First-principles data

r2SCAN+rVV10 predicts that C14H8S4 (Cc) has a mean atoms-in-molecules (AIM) basin volume for C of 10.7 Å^3, a mean atoms-in-molecules (AIM) basin volume for H of 6.6 Å^3 and a mean atoms-in-molecules (AIM) basin volume for S of 25.3 Å^3.
r²SCAN predicts that pyrochlore Bi2Pt2O7 has a mean atoms-in-molecules (AIM) basin volume for Bi of 16.7 Å^3, a mean atoms-in-molecules (AIM) basin volume for Pt of 13.1 Å^3 and a mean atoms-in-molecules (AIM) basin volume for O of 11.7 Å^3.
r²SCAN gives Ca2B2O5 (P21/c) a mean atoms-in-molecules (AIM) basin volume for Ca of 12.0 Å^3, a mean atoms-in-molecules (AIM) basin volume for B of 1.6 Å^3 and a mean atoms-in-molecules (AIM) basin volume for O of 15.9 Å^3.
r²SCAN predicts that Ag7 Au5 (C2/m) has a mean atoms-in-molecules (AIM) basin volume for Ag of 16.3 Å^3 and a mean atoms-in-molecules (AIM) basin volume for Au of 19.3 Å^3.
r2SCAN+U gives Li4CrSbO6 (C2) a mean atoms-in-molecules (AIM) basin volume for Li of 3.0 Å^3, a mean atoms-in-molecules (AIM) basin volume for Cr of 7.6 Å^3, a mean atoms-in-molecules (AIM) basin volume for Sb of 8.7 Å^3 and a mean atoms-in-molecules (AIM) basin volume for O of 13.6 Å^3.
r²SCAN gives Cd1 Cs1 F5 Rb2 (Immm) a mean atoms-in-molecules (AIM) basin volume for Cs of 36.1 Å^3, a mean atoms-in-molecules (AIM) basin volume for Rb of 25.8 Å^3, a mean atoms-in-molecules (AIM) basin volume for Cd of 13.7 Å^3 and a mean atoms-in-molecules (AIM) basin volume for F of 16.5 Å^3.
r²SCAN gives Al1 La1 O3 (P-1) a mean atoms-in-molecules (AIM) basin volume for La of 18.7 Å^3, a mean atoms-in-molecules (AIM) basin volume for Al of 3.5 Å^3 and a mean atoms-in-molecules (AIM) basin volume for O of 15.7 Å^3.
r2SCAN+U gives Dy1 Mo1 O6 Sr2 (P21/c) a mean atoms-in-molecules (AIM) basin volume for Sr of 16.5 Å^3, a mean atoms-in-molecules (AIM) basin volume for Dy of 13.0 Å^3, a mean atoms-in-molecules (AIM) basin volume for Mo of 9.2 Å^3 and a mean atoms-in-molecules (AIM) basin volume for O of 14.0 Å^3.
r²SCAN gives ordered Ti3Ga1.5Al0.5 (P21/m) a mean atoms-in-molecules (AIM) basin volume for Ti of 13.0 Å^3, a mean atoms-in-molecules (AIM) basin volume for Ga of 20.9 Å^3 and a mean atoms-in-molecules (AIM) basin volume for Al of 20.1 Å^3.
r²SCAN predicts that Ce1 Cu2 Si2 (I4/mmm) has a mean atoms-in-molecules (AIM) basin volume for Ce of 19.5 Å^3, a mean atoms-in-molecules (AIM) basin volume for Cu of 13.9 Å^3 and a mean atoms-in-molecules (AIM) basin volume for Si of 17.3 Å^3.
r2SCAN+rVV10 gives Ba6 N1 Sb2 Se1 (P21/c) a mean atoms-in-molecules (AIM) basin volume for Ba of 32.4 Å^3, a mean atoms-in-molecules (AIM) basin volume for Sb of 61.0 Å^3, a mean atoms-in-molecules (AIM) basin volume for N of 21.4 Å^3 and a mean atoms-in-molecules (AIM) basin volume for Se of 40.6 Å^3.
r²SCAN gives La2CoCu3As4 (P-4m2) a mean atoms-in-molecules (AIM) basin volume for La of 21.3 Å^3, a mean atoms-in-molecules (AIM) basin volume for Co of 14.2 Å^3, a mean atoms-in-molecules (AIM) basin volume for Cu of 13.4 Å^3 and a mean atoms-in-molecules (AIM) basin volume for As of 21.1 Å^3.
r²SCAN predicts that ZrTiIr2 (P4/mmm) has a mean atoms-in-molecules (AIM) basin volume for Zr of 13.3 Å^3, a mean atoms-in-molecules (AIM) basin volume for Ti of 8.4 Å^3 and a mean atoms-in-molecules (AIM) basin volume for Ir of 21.5 Å^3.
r²SCAN gives Fe1 Ir9 Ti2 (P4/mmm) a mean atoms-in-molecules (AIM) basin volume for Ti of 8.2 Å^3, a mean atoms-in-molecules (AIM) basin volume for Fe of 9.1 Å^3 and a mean atoms-in-molecules (AIM) basin volume for Ir of 16.0 Å^3.
r²SCAN gives Ag4 Rh1 Y5 (P4/mmm) a mean atoms-in-molecules (AIM) basin volume for Y of 16.6 Å^3, a mean atoms-in-molecules (AIM) basin volume for Rh of 28.3 Å^3 and a mean atoms-in-molecules (AIM) basin volume for Ag of 29.6 Å^3.
r²SCAN predicts that Sn1 Zn11 (I41/amd) has a mean atoms-in-molecules (AIM) basin volume for Zn of 14.9 Å^3 and a mean atoms-in-molecules (AIM) basin volume for Sn of 24.8 Å^3.
r2SCAN+rVV10 predicts that Ag1 Br3 Rb2 (Pnma) has a mean atoms-in-molecules (AIM) basin volume for Rb of 27.9 Å^3, a mean atoms-in-molecules (AIM) basin volume for Ag of 23.8 Å^3 and a mean atoms-in-molecules (AIM) basin volume for Br of 40.0 Å^3.
r²SCAN predicts that Ag1 S6 Ti3 (R-3) has a mean atoms-in-molecules (AIM) basin volume for Ag of 18.1 Å^3, a mean atoms-in-molecules (AIM) basin volume for Ti of 8.9 Å^3 and a mean atoms-in-molecules (AIM) basin volume for S of 25.2 Å^3.
r2SCAN+rVV10 gives Ba6 N1 P1 (C2/m) a mean atoms-in-molecules (AIM) basin volume for Ba of 49.4 Å^3, a mean atoms-in-molecules (AIM) basin volume for P of 45.0 Å^3 and a mean atoms-in-molecules (AIM) basin volume for N of 20.9 Å^3.
r2SCAN+U predicts that Ni2 O9 V4 (Cc) has a mean atoms-in-molecules (AIM) basin volume for Ni of 8.7 Å^3, a mean atoms-in-molecules (AIM) basin volume for V of 7.3 Å^3 and a mean atoms-in-molecules (AIM) basin volume for O of 11.3 Å^3.
r²SCAN predicts that Au3 Pd2 Sr3 (Cmcm) has a mean atoms-in-molecules (AIM) basin volume for Sr of 19.7 Å^3, a mean atoms-in-molecules (AIM) basin volume for Pd of 26.8 Å^3 and a mean atoms-in-molecules (AIM) basin volume for Au of 31.6 Å^3.
r²SCAN gives Li2 O6 Pa1 U1 (R-3) a mean atoms-in-molecules (AIM) basin volume for Li of 3.3 Å^3, a mean atoms-in-molecules (AIM) basin volume for Pa of 15.8 Å^3, a mean atoms-in-molecules (AIM) basin volume for U of 15.4 Å^3 and a mean atoms-in-molecules (AIM) basin volume for O of 15.4 Å^3.
r2SCAN+rVV10 predicts that CaLa2BiN (P4/mmm) has a mean atoms-in-molecules (AIM) basin volume for Ca of 14.8 Å^3, a mean atoms-in-molecules (AIM) basin volume for La of 24.6 Å^3, a mean atoms-in-molecules (AIM) basin volume for Bi of 47.0 Å^3 and a mean atoms-in-molecules (AIM) basin volume for N of 16.4 Å^3.
r²SCAN predicts that Ni1 Np1 S3 Tl1 (P21/m) has a mean atoms-in-molecules (AIM) basin volume for Tl of 30.5 Å^3, a mean atoms-in-molecules (AIM) basin volume for Ni of 12.4 Å^3, a mean atoms-in-molecules (AIM) basin volume for Np of 19.7 Å^3 and a mean atoms-in-molecules (AIM) basin volume for S of 27.8 Å^3.